First-principles data

1. ordered Cs0.75Rb0.25AsH (No. 1): HSE06 theoretical band gap 1.1 eV
2. Be4CdS2Se3 (No. 44): r²SCAN+D4 theoretical band gap 2.7 eV
3. Mg6Al2N (Fm-3m), on the lattice of Mg6Ga2N: HSE06 theoretical band gap 0.0 eV
4. Mg2C3 (No. 12): CAM-B3LYP theoretical band gap 4.9 eV